DFT results

Within DFT-r2SCAN, trigonal Cu<sub>3</sub>(PO<sub>4</sub>)<sub>2</sub> (P-3m1) is found to have a shortest P–O bond length of 1.49 Å and a shortest Cu–O bond length of 2.01 Å.

monoclinic K<sub>2</sub>MgPt<sub>2</sub>O<sub>6</sub> (C2/m) was studied in DFT-r2SCAN, where its shortest Pt–O bond length equals 2.04 Å, its shortest Mg–O bond length equals 2.09 Å and its shortest K–O bond length equals 2.68 Å.

Within r2SCAN+rVV10, monoclinic FrOsCl<sub>6</sub> (C2/c) is found to have a shortest Os–Cl bond length of 2.31 Å and a shortest Fr–Cl bond length of 3.57 Å.

trigonal LaPdIrO<sub>6</sub> (P-31c) was studied in DFT-r2SCAN, where its shortest Ir–O bond length equals 1.96 Å, its shortest Pd–O bond length equals 2.00 Å and its shortest La–O bond length equals 2.44 Å.

monoclinic La<sub>3</sub>RuBi (Pm) was studied in r2SCAN+rVV10, where its shortest La–Ru bond length equals 2.43 Å and its shortest La–Bi bond length equals 3.35 Å.

ZrTiAu2Ge4 (P4mm) was studied in DFT-r2SCAN, where its shortest Au–Au bond length equals 2.74 Å, its shortest Au–Ge bond length equals 2.74 Å, its shortest Ge–Ge bond length equals 2.74 Å, its shortest Ti–Ge bond length equals 2.79 Å and its shortest Zr–Ge bond length equals 2.81 Å.

Sc2Cu3Ga (R-3m) was studied in DFT-r2SCAN, where its shortest Cu–Ga bond length equals 2.52 Å and its shortest Sc–Cu bond length equals 2.94 Å.

monoclinic VO<sub>2</sub> (Cc) was studied in r2SCAN+U, where its shortest V–O bond length equals 1.73 Å.

Within DFT-r2SCAN, Rb3BiV2O8 (P-3m1) is found to have a shortest V–O bond length of 1.65 Å, a shortest Bi–O bond length of 2.34 Å and a shortest Rb–O bond length of 2.72 Å.

monoclinic CuBe<sub>2</sub>Cl<sub>6</sub> (C2/c) was studied in r2SCAN+rVV10, where its shortest Be–Cl bond length equals 2.02 Å and its shortest Cu–Cl bond length equals 2.28 Å.

LiMnCl3 (R-3) was studied in r2SCAN+U, where its shortest Li–Cl bond length equals 2.50 Å and its shortest Mn–Cl bond length equals 2.51 Å.

tetragonal MnGa<sub>2</sub>S<sub>4</sub> (P-42m) was studied in DFT-r2SCAN, where its shortest Ga–S bond length equals 2.29 Å and its shortest Mn–S bond length equals 2.41 Å.